First-principles data

Q: What does transition-state theory on optB88-vdW//r2SCAN+rVV10 (no better than guessing on published processes) give for the initial uptake of (cyclopentadienyl)tris(dimethylamido)hafnium after the inhibitor thiophene (100 Pa; a full layer wherever it stays) on pristine Ru(0001) compared to a-HfO2 with a surface OH density of 6.7 per nm² (under 10 Pa of precursor) (remark: r2SCAN+rVV10 missed its lab check on sticking probabilities; first steps on ideal surfaces, not a film's selectivity; one patch of a glass that a learned potential made; this approach missed its lab check on selectivity; uptake on Ru(0001) is rough)?
A: The decadic logarithm of the uptake rate ratio r(Ru(0001))/r(HfO2) at 150 °C is -6.8, the decadic logarithm of the uptake rate ratio r(Ru(0001))/r(HfO2) at 250 °C is -7.6 and the decadic logarithm of the uptake rate ratio r(Ru(0001))/r(HfO2) at 350 °C is -8.2.

Q: What does r2SCAN+rVV10 give for a surface Ru atom (bonded to 6 Al and 4 Ru, and to Si and Cl of the adsorbate; 0.2 Å above the adsorbate-free surface's top heavy atom; one of 2 alike) beside reacted SiMeCl3 (split into CH3Si (on Al and Ru) and 3 × Cl (on Al and Ru)) on bare RuAl(110) (coverage 1.00 per nm²) (remark: other products may be lower)?
A: The shortest Ru–Al bond length is 2.58 Å, the Ru-Al bond length (max) is 2.74 Å, the minimum bond distance r_min(Ru–Ru) is 2.82 Å, the Ru-Ru bond length (max) is 3.14 Å, the substrate–adsorbate bond distance d(Ru–Si) is 2.26 Å and the substrate–adsorbate bond distance d(Ru–Cl) is 2.50 Å.

Task: estimate the r2SCAN with semicore states result for a Ga atom (bonded to 4 O at 1.79 to 1.90 Å) (the higher in coupling of 2 such) in a-InGaZnO (In:Ga:Zn = 3:1:1) (quenched, defect-free, sample ID 4) (remark: such values missed their lab check; a learned potential made the glass).
Answer: ⁷¹Ga QCC (C_Q) 21.0 MHz

Q: What does HSE06 on r2SCAN+rVV10 geometries give for the 180° ferroelectric domain wall parallel to (100) in the polar orthorhombic (Pca2_1) phase of Hf0.75Zr0.25O2 (with the tetragonal pattern kept and the polar layers in register, cations ordered with one Zr in each 12-atom cell) (remark: not checked against measurements; the cell's two walls differ)?
A: The areal energy density of the domain wall is 206.4 mJ/m² and the Em of the whole wall for one step, with O retained in its cation tetrahedron is 114.3 mJ/m².

Q: What does r2SCAN ΔSCF on r2SCAN+rVV10 geometries give for a W atom (in Cl4W; bonded to 4 Cl, and to Ni and Al of the surface) of reacted WCl6 (split into Cl4W (on Al and Ni) and 2 × Cl (on Al and Ni)) on bare NiAl(110) surface (adsorbed at an areal density of 1.08/nm²) (remark: not checked against measurements; other products may be lower; less sure for a transition metal in a compound)?
A: The W 4f7/2 CLS relative to W coordinated to 6 Cl in an isolated WCl6 molecule, with the pre-adsorption surface work function added is -6.47 eV, the initial-state contribution to ΔCEBE(W 4f7/2) w.r.t. W bonded to 6 Cl in an isolated WCl6 molecule, with the work function φ of the adsorbate-free slab added is -3.09 eV and the final-state (FS) term of the W 4f7/2 CLS (ref. W bound to 6 Cl in WCl6 gas, adsorbate-free surface WF added) is -3.38 eV.

Q: What does r²SCAN give for an In atom (bonded to 6 O; 3.00 Å from the defect) at interstitial H (charge +1; as a hydroxyl; nearest metals Zn at 2.5 Å, Zn at 2.5 Å, In at 2.7 Å, Zn at 2.7 Å and In at 3.0 Å) in a-InGaZnO (In:Ga:Zn = 2:1:3) (remark: such values missed their lab check, which had only other elements; a learned potential made the glass)?
A: The indium-115 quadrupolar coupling C_Q is 241 MHz and the quadrupole asymmetry parameter η is 0.86.

Q: What does PBEsol on HSE06 geometries give for interstitial Fe in wurtzite GaN in P63mc (charge +3, spin 5/2, about C3v symmetry, nucleus: Ga with 4 N at 1.93 to 1.99 Å, 3.87 Å from the atom with the most spin, mean of 3 alike)?
A: The CQ(⁶⁹Ga) is 11.6 MHz and the spin density integrated over the atom's Voronoi cell is 0.002 electrons.

Q: What does r2SCAN+rVV10 give for a surface Si atom (bonded to 3 Co, and to N of the adsorbate; 0.1 Å above the adsorbate-free surface's top heavy atom) beside reacted SiH2(NEt2)2 (split into C8H21N2Si (on Co and Si) and H (on Co)) on bare CoSi2(111), ending in a Si-Co-Si trilayer (coverage 0.91 per nm²) (remark: other products may be lower)?
A: The shortest Si–Co bond length is 2.26 Å, the Si-Co bond length (max) is 2.31 Å and the substrate–adsorbate bond distance d(Si–N) is 2.06 Å.

Task: estimate the r2SCAN-D4//ωB97X-D3(BJ) result for gaseous SiMe3I (name: iodotrimethylsilane) (remark: not checked against measurements).
Answer: vertical ionization potential 8.96 eV and adiabatic ionisation potential (AIP) 8.75 eV

Task: estimate the RPBE on rescaled r2SCAN geometries result for a freestanding 1.91-nm-thick (111)-oriented thin film of Au in No. 225 (d = 8 ML, current parallel to [10-1], T = 300 K) (remark: not checked against measurements).
Answer: ballistic conductance per unit width 21.7 G₀/nm, ballistic conductance per unit area 0.865 ×10¹⁵ S/m², bulk-normalized ballistic conductance per area 0.992 and σ/σ_bulk in the constant relaxation time approximation with τ = τ_bulk 0.964

Q: What does HSE06 on r2SCAN geometries give for an O atom (bonded to 1 In and 2 Ga at 1.84 to 2.33 Å) in amorphous In-Ga-Zn oxide (In:Ga:Zn = 4:2:3) (defect-free, quenched sample 1) (remark: such values missed their lab check; a learned potential made the glass)?
A: The ¹⁷O quadrupolar coupling constant C_Q is 5.73 MHz.

Task: estimate the PBE0-D3(BJ)//ωB97X-D3(BJ) result for the formation of the Zr(NH2)2⁺/NH2⁻ ion pair in electron collisions with free Zr(NH2)3 molecules (remark: not checked against measurements).
Answer: thermodynamic threshold energy at 0 K 9.83 eV

Task: estimate the transition-state theory on PBE0-D3(BJ) result for the gas-phase reaction Mo(MeCp)(CO)2(NO) + H2 → MoH(CO)2(NO) + MeCpH (remark: not checked against measurements; the saddle lies below the separated products; oxidative addition wasn't searched).
Answer: log10 k_eff (s⁻¹) per molecule at 100 Pa co-reactant pressure and 200 °C -22.9, log10 k_eff (s⁻¹) per molecule at 100 Pa co-reactant pressure and 300 °C -17.1 and log10 k_eff (s⁻¹) per molecule at 100 Pa co-reactant pressure and 400 °C -13.0

Task: estimate the HSE06-D3(BJ)//r2SCAN+rVV10 with a CCSD(T) cluster correction result for the reaction O-Sn(NMe2)3* + H → O-Sn(NMe2)2* + HNMe2 (ligand's removal by a hydrogen atom; following O-H* + Sn(NMe2)4 → O-Sn(NMe2)3* + HNMe2; the grafted Sn is bonded to one O of the surface) on hydroxylated α-cristobalite SiO2(101) with 4.9 single silanols per nm² (A = 1.63 nm² per surface cell) (remark: not checked against measurements).
Answer: E(separated products) − E(separated reactants) -1.49 eV, product-complex energy relative to the separated reactants (products adsorbed, not yet desorbed) -2.41 eV and E_des of the gaseous product 0.93 eV

Q: What does r²SCAN give for an interstitial fluorine atom adjacent to an interstitial hydrogen atom (F_i–H_i) in InGaZnO4 in No. 10 (Ga and Zn ordered in rows, charge 0, C1 symmetry, atom: the defect's F, with 1 Ga, 1 H, 2 Zn and 3 O as neighbours)?
A: The largest principal self-force constant with all other atoms frozen is 21.0 eV/Å², the middle eigenvalue of the on-site force-constant matrix with all other atoms held fixed is 16.2 eV/Å² and the self-force constant along the softest principal axis with the rest of the lattice frozen is 1.23 eV/Å².

Task: estimate the PW6B95-D3(BJ)//ωB97X-D3(BJ) result for the metathesis reaction SiHCl3 + Al(C2H5)3 → SiCl3CH2CH3 + AlH(C2H5)2 in the gas phase (remark: not checked against measurements).
Answer: enthalpy of reaction at 298 K -27.7 kJ mol⁻¹

Q: What does ωB97M-V/C-PCM//B3LYP-D4 with no outer waters give for the reaction of aqueous Mn(HO2)2(H2O)4 with HO2⁻ to form Mn(HO2)3(H2O)3⁻ and H2O (ligand, in any protonation state: peroxide) (remark: the same calculation in ωB97M-V/SMD missed its lab check)?
A: The lg K for complex formation at 25 °C is 8.7.

Q: What does HSE06 on r2SCAN+rVV10 geometries give for a polar o-phase (Pca21) ZrO2 (001) film with 6 layers of metal ions and vacuum on both sides (c as the polar axis, negative surface decorated with H⁺ and positive surface with OH⁻, 2 of each per 1×2 cell of area 53 Å²) (remark: not checked against measurements; rough, as the bare film leaves this phase)?
A: The E_ads per charge pair put on the faces of the bare film by taking up H2O (negative if favourable) is -1.233 eV.

Q: What does DD-RSH-CAM give for an interstitial tungsten atom (W_i) in trigonal Te in No. 152 (remark: a lower state may be missing; a charge may not be stable; a further charge may be stable; this method missed its lab check)?
A: The highest stable charge state is 3 e.

Task: estimate the r2SCAN ΔSCF on HSE06 geometries result for an O atom (bonded to 2 Si at 1.59 to 1.65 Å with an angle of 136°; 2.7 Å from the defect's centre; 0.6 Å into the amorphous SiO2 from the SiO2/HfO2 interface nearest the channel's upper face) at an O vacancy (charge 0; 2.7 Å into the amorphous SiO2 from the SiO2/HfO2 interface nearest the channel's upper face) in a stack of HfO2/SiO2 on Si(001) (remark: atoms' shifts narrowly missed their lab check; one small model of the interface).
Answer: O 1s CLS vs. the average BE in the interior of the defect-free a-SiO2 layer atop the channel -0.20 eV

Task: estimate the transition-state theory on r2SCAN+rVV10 result for bis(cyclopentadienyl)dihydridomolybdenum adsorbed on clean Pt(111) surface (A = 1.07 nm² per cell) (remark: its electronic state is in doubt; the adsorbed molecule has a nearly broken bond).
Answer: Arrhenius parameter Ea of molecular desorption at 250 °C 3.38 eV, log10 of the desorption prefactor of the molecularly adsorbed species in s⁻¹ at 250 °C 19.1, lg(k_des/s⁻¹), molecular desorption, T = 150 °C -21.2, lg(k_des/s⁻¹), molecular desorption, T = 250 °C -13.5, lg(k_des/s⁻¹), molecular desorption, T = 350 °C -8.3 and lg(k_des/s⁻¹), molecular desorption, T = 450 °C -4.6

Q: What does LAK on r2SCAN geometries give for the F-43m SiGe host with boron incorporated at 1.56% of the germanium lattice positions (3.7×10²⁰ cm⁻³) (periodically doped ordered alloy, neutral impurities, r2SCAN cell parameters from before doping, excluding SOC) (remark: not checked against measurements)?
A: The band velocity at the Fermi surface normalized to the undoped band's (corrected for the dopant array's band folding) is 0.99, the spectral weight retained by the unfolded band at EF is 99 %, the B character of the band at the Fermi surface is 0.9 % and the percentage contribution of the replaced atom to the undoped band at the Fermi level is 0.9 %.

Q: What does HSE06 give for B on P's site in In4AsP3 in P-43m (an ordered alloy)?
A: The zero-phonon line (ZPL) for electron capture at q = -1 is 0.62 eV, the lattice reorganization energy λ (e⁻ capture, initial q = -1) is 0.26 eV, the avg. phonon energy (e⁻ capture at q = -1) is 20 meV, the Huang–Rhys factor (lower bound) for electron capture in the -1 charge state is 12.8, the classical barrier for nonradiative electron capture in the -1 charge state is 0.13 eV and the emission peak energy for radiative electron capture in charge state -1 is 0.36 eV.

Q: What does PW6B95-D3(BJ)//ωB97X-D3(BJ) give for the protonolysis reaction Zn(CH3)2(g) + HCOOH(g) → Zn(HCOO)(CH3)(g) + CH4(g) (remark: the same calculation in ωB97M-V missed its lab check on activation energies)?
A: The enthalpy of activation at 298 K (singlet pathway, from separated reactants) is 5.8 kJ mol⁻¹.

Task: estimate the scalar-relativistic ωB97M-V result for a pair of neutral Zn and W atoms in vacuum (lowest electronic state found, relative to the separated-atom limit) (remark: not checked against measurements; lacks spin-orbit coupling, which matters here).
Answer: interatomic potential at 1 Å 161.5 eV, interatomic potential at 1.1 Å 101.9 eV, interatomic potential at 1.2 Å 65.15 eV, interatomic potential at 1.3 Å 42.39 eV, interatomic potential at 1.4 Å 28.08 eV and interatomic potential at 1.5 Å 18.81 eV

Task: estimate the LAK result for HfOsP in No. 189 (r2SCAN-optimized geometry).
Answer: average Fermi velocity 3.55 ×10⁵ m/s

Q: What does transition-state theory on ωB97M-V//r2SCAN+rVV10 give for the reaction O-H* + SiH4 → O-SiH3* + H2 on a-Al2O3 (7.2 OH/nm²) (1.11 nm² supercell, gas pressure 10 Pa) (remark: r2SCAN+rVV10 missed its lab check on sticking probabilities; a higher saddle may lie on the way; an unconfirmed saddle; an upper limit; from a constrained structure, not a true saddle; includes a surface proton's move; one patch of a glass that a learned potential made; other bonds change too; the slab has a lower form)?
A: The log10 of the net turnover frequency in s⁻¹ at 150 °C, neglecting competing reactions is -5.0, the log10 of the net turnover frequency in s⁻¹ at 250 °C, neglecting competing reactions is -3.8, the log10 of the net turnover frequency in s⁻¹ at 350 °C, neglecting competing reactions is -2.9 and the log10 of the net turnover frequency in s⁻¹ at 450 °C, neglecting competing reactions is -2.3.

Q: What does PBE0-D3(BJ)//ωB97X-D3(BJ) give for the gas-phase dissociative ionization e⁻ + ZnEt2(NCMe) → ZnEt(NCMe) + C2H5⁺ + 2 e⁻ (NCMe: acetonitrile) (remark: not checked against measurements)?
A: The thermodynamic threshold energy at 0 K is 10.81 eV.

Q: What does PBE0-D3(BJ)/SMD//B3LYP-D4 give for the cleavage of the Si–Ge bond by aqueous HF2⁻ in the SiH(GeH3)(SiH3)-GeH3 cluster model of SiGe (3 extra explicit H2O, [etchant] = 1 M, associative pathway) (remark: this method missed its lab check; ωB97M-V's barriers for Ge and SiGe are far above those from measured etch rates)?
A: The maximum Gibbs energy rise from the reactants or any minimum to a later transition state at 25 °C is 107.4 kJ mol⁻¹ and the log10 of the Eyring rate constant per bond (s⁻¹) at 25 °C and 1 M etchant is -6.0.

Q: What does rev-vdW-DF2 give for incoming H atom adsorbed on Ir(111) with 6.8 CN per nm² already on the surface (in-plane cell area 1.03 nm²) (remark: the layer rearranges into a higher form than its reference, and a lower one may exist; the search may have missed a lower arrangement of the layer)?
A: The nearest surface Ir distance from adsorbate H is 1.60 Å.

Q: What does ωB97M-V//ωB97X-D3(BJ) give for the gas-phase dissociation Zn(EtCp)2⁺ → Zn(EtCp) + EtCp⁺ (remark: not checked against measurements; a ground state's spin is unsure)?
A: The fragmentation energy at 0 K is 3.45 eV.

Task: estimate the ωB97M-V/C-PCM//B3LYP-D4 with no outer waters result for the solution-phase equilibrium C3H3N2⁻ + [Ru(H2O)6]²⁺ ⇌ [Ru(C3H4N2)(OH)(H2O)4]⁺ + H2O (solvent: water) (ligand, in any protonation state: imidazole) (remark: the same calculation in ωB97M-V/SMD missed its lab check).
Answer: lg K for complex formation at 25 °C 19.1